the reaction MoHCp2* → MoH(Cp)* + (Cp)* on Mo(321) was studied in rev-vdW-DF2 (remark: this method missed its lab check), where its activation barrier from the adsorbed reactant equals 0.21 eV.

Within r2SCAN+rVV10//rev-vdW-DF2, the reaction SiH(CH3)2* → SiHCH3* + CH3* on Ru(0001) (remark: the same calculation in rev-vdW-DF2 missed its lab check) is found to have an activation barrier from the adsorbed reactant of 0.40 eV.